DFT results

compound & space group & case & theory & remark & average electron effective mass [m_0] & experiment \\
\hline
hexagonal Ge2Sb2Te5 & - & -2% axial strain in the [11-20] direction & optB88-vdW & - & 0.11 & - \\
MgCdZn2O4 & Imm2 & - & DFT-LDA & doubtful: the cells may differ in a second way, such as a distortion that only some of them made, so their differences needn't come from the stated change & 0.21 & - \\
ordered Sn0.5Si0.5O2 & P-3m1 & - & DFT-LDA & - & 0.47 & - \\
BaO & P4/nmm & - & PBEsol+D3(BJ) & - & 0.74 & BaO (phase not stated): electron mass = 0.86 m_e (500 to 700 K, polaron, Hall mobility) \\
Bi5SbSeTe8 & - & sheet & DFT (PBEsol) & - & 0.09 & - \\
MgCd3S2Se2 & Cm & -2% biaxial strain in the (001) plane & DFT (PBEsol) & - & 0.12 & - \\
Al5AsSb4 & Imm2 & - & DFT (PBEsol) & - & 0.11 & - \\
BiNaCs2F6 & Fm-3m & - & DFT-LDA & - & 1.26 & - \\
Ti2ZrHfO8 & I-4 & - & DFT (PBE) & - & 3.81 & - \\
ZnCd2MgO4 & P3m1 & - & AM05 & - & 0.11 & - \\
ordered Sn0.25Ge0.75Se & Pm & ε_biax = +1.5% in the (001) plane, all other strains zero & DFT-LDA & - & 0.36 & - \\
Hf3SiO8 & Immm & -2.25% biaxial strain in the (100) plane, other dimensions held & r2SCAN meta-GGA & - & 1.03 & - \\